rev-vdW-DF2 predicts that the band of the rock of CH3 bonded to N (mixed with the antisymmetric N-C stretch of CH3 bonded to N; the 4th highest in wavenumber of 4 such; one mode per cell) at the reacting site after the step O-SiMe3* + SiH(NMe2)3 → O-SiH(NMe2)2* + SiMe3(NMe2) (earlier: SiMe3(NMe2) binds at O-H and loses NMe2 as HNMe2) on hydroxylated α-cristobalite SiO₂(101) (single silanols, 4.9 OH/nm²) (cell area 1.6 nm²) (remark: not checked against measurements; the product may have lower forms) has an infrared intensity (per cell, field normal to the surface) of 6.4 km/mol.